| Compound | Symmetry | System | Method | Remark | Result |
|---|---|---|---|---|---|
| rock salt Al0.75Sc0.25N with As on 2.08% of the anion sites | - | fully relaxed Al36Sc12N47As supercell, one special quasi-random structure | r2SCAN+rVV10 | - | Q_Bader(Al), mean 2.52 e; Q_Bader(Sc), mean 1.89 e; Q_Bader(N), mean -2.37 e; Q_Bader(As), mean -2.26 e |
| interstitial O near the interface of monoclinic HfO2(001) on amorphous SiO2 | - | 6.3 Å into the monoclinic HfO2 from interface 1, bonded to 3 Hf + 1 O at charge +2, bonded to 3 Hf at charge -2 | HSE06 hybrid DFT | one site in one model; a metastable level; this method missed its lab check; includes rebonding | total mass-weighted displacement, +2/+1 4.9 amu^½ Å |
| amorphous Ga-Zn oxide (Ga:Zn = 1:2) | - | O atom (bonded to 1 Ga and 2 Zn at 1.81 to 1.90 Å) (the higher in coupling of 2 such), defect-free, quenched sample 7 | HSE06 on r2SCAN geometries | such values missed their lab check; a learned potential made the glass | ¹⁷O C_Q 5.28 MHz |
| (110)-oriented copper with 8.4 × 10¹⁴ sulfur atoms/cm² added to its bare surface | - | recoil ejection of S from the surface, 6.292 eV S recoil perpendicular to and away from the surface, outermost site, 4 S–Cu surface bonds, cell area 0.72 nm², 0 K, one run | r2SCAN molecular dynamics | - | maximum restoring force F_max on S 2.62 eV/Å; vertical distance risen by S at the point of strongest force 1.33 Å; off-normal flight angle at the point of S escape 49 degrees; in-plane kinetic energy of S on leaving the surface 0.33 eV; slab kinetic energy as the S atom clears the surface 0.44 eV; largest displacement of any substrate atom when the sulfur atom breaks free of the surface 0.88 Å |
| indium zinc oxide (amorphous, 1 In per 1 Zn) | - | Zn atom (neighbours O at 1.99, 2.01 and 2.03 Å; H at 1.66 Å; nearest metal Zn at 2.77 Å; 1.66 Å from the defect) at an O vacancy with one H 4.1 Å away (charge -1; as H on metal; the missing O was bonded to 2 In and 2 Zn; the metals nearest to the vacant site are Zn at 1.6 Å, In at 1.8 Å, In at 2.5 Å, In at 3.1 Å and Zn at 3.3 Å) | r2SCAN ΔSCF | not checked against measurements; a learned potential made the glass; metals trap two of the electrons, and in HSE06 such forms are almost never as stable as charge +1; without the cell's charged background, about 0.2 eV higher per unit of positive charge | Zn 2p XPS binding energy shift vs. the mean over Zn atoms in the defect-free film 0.38 eV |
| monoclinic HfO2 | P2_1/c | point defect As(i), charge state +3, free-carrier scattering neglected, defect concentration 1 × 10²⁰ cm⁻³, directionally averaged | r2SCAN + T-matrix and Boltzmann transport | this method missed its lab check on dopants that give free carriers; the defect's scattering is probably a little low; the host's anharmonic force constants fit less well than usual | suppression of the phonon thermal conductivity at room temperature 27 %; defect contribution to the thermal resistivity at room temperature 28 m K/kW |
| TiN(100) (clean surface) | - | O atom (bonded to S, and to Ti of the surface; one of 2 alike) of intact adsorbed SO2, adsorbate coverage of 0.86 per nm² | PBEsol ΔSCF on r2SCAN+rVV10 geometries | its lab check passed, but had no case like this | EB(O 1s) (EF = 0, calibrated to one experimental line) 530.95 eV |
| amorphous In-Ga-Zn oxide (In:Ga:Zn = 3:2:1) | - | O atom (bonded to 2 In and 1 Ga; to 2 In and 2 Ga without the defect; 2.18 Å from the defect) at an O vacancy (charge +2; the missing O was bonded to 1 In and 2 Ga; nearest metals In at 1.9 Å, Ga at 2.2 Å, Ga at 2.7 Å, Ga at 3.4 Å and Ga at 3.5 Å) | r2SCAN meta-GGA | not checked against measurements; a learned potential made the glass; includes a lasting rearrangement of the glass; without the cell's charged background, about 0.2 eV higher per unit of positive charge; with the core hole its sign may differ | initial-state O 1s core-level shift (CLS) from the mean O binding energy in the defect-free film -0.27 eV; initial-state contribution to the O 1s binding energy shift, referenced to the same atom with no defect present -0.69 eV |
| reaction AlH3(N(CH3)3)* → AlH2(N(CH3)3)* + H* on Al/Ni-terminated NiAl(110) precovered with 1.2 iPr-dad per nm² | - | 1.64 nm² cell, iPr-dad: 1,4-diisopropyl-1,4-diazabutadiene | rev-vdW-DF2 | this method missed its lab check on clean surfaces' barriers; the clean surface's cell may differ in width | coverage-induced shift of the transition-state energy from its clean-surface value, both relative to the gas phase 0.14 eV |
| Au | Fm-3m | molybdenum diffusion via vacancies, substituting for Au, as a complex with a vacant Au site | r2SCAN meta-GGA | not checked against measurements | Em (3D) 1.16 eV; highest transition-state energy among the impurity hops, referenced to the ground-state impurity–vacancy complex 1.16 eV; vacancy–solute binding energy, positive for attraction 0.04 eV |
| amorphous In-Ga oxide (In:Ga = 1:2) | - | O atom (bonded to 3 Ga; 3.71 Å from the defect) at interstitial H (charge -1; as a hydroxyl; nearest metals Ga at 2.5 Å, In at 2.7 Å, Ga at 2.8 Å, Ga at 3.0 Å and In at 3.1 Å) | r2SCAN meta-GGA | such values missed their lab check; a learned potential made the glass; metals trap two of the electrons, and in HSE06 such forms are almost never as stable as charge +1 | ¹⁷O C_Q 5.81 MHz; ηQ 0.19 |
| MFM capacitor at V = 0 (film: Pca21 Hf0.5Zr0.5O2 (001), both electrodes: W (110)) | - | tFE = 8 cation layers, cation-ordered, W (bcc) strained to the FE, abrupt interfaces, single domain, P referenced to Fm-3m fluorite | RPBE on r2SCAN+rVV10 geometries | the same calculation in r2SCAN+rVV10 missed its lab check; includes any change in the interface's bonding | electron barrier with polarization pointing away from the electrode minus that with it pointing toward the electrode -0.45 eV |